{"formula": "PbCdSn2Se4", "sg": "C2/m", "xc": "DFT-LDA", "theoretical min. direct gap [eV]": 0.367}